First-principles data

When the chlorine–zirconium neutral-atom pair in isolation (lowest electronic state found, classical scattering by the repulsive part of the potential, by centre-of-mass energy) is calculated with scalar-relativistic CCSD(T) (remark: not checked against measurements; less sure, as one determinant describes the pair poorly), the momentum-transfer cross section at 100 eV is 4.10 Å², the momentum-transfer cross section at 300 eV is 2.46 Å², the momentum-transfer cross section at 1000 eV is 1.20 Å² and the momentum-transfer cross section at 3000 eV is 0.575 Å².
We ran ωB97X-D3(BJ) on gaseous MoO2Cl2(NMe3) (name: dichlorodioxo(trimethylamine)molybdenum) and found that its distance from the molybdenum centre to a ligand oxygen atom is 1.669 Å, its shortest center-to-ligand Mo-Cl distance is 2.285 Å, its longest Mo–Cl distance from the central atom to a ligand is 2.327 Å, its distance between the molybdenum and nitrogen atoms is 2.338 Å, its Cl-Mo-Cl bond angle is 90 deg and its minimum bond angle θ(Cl–Mo–N) is 81 deg.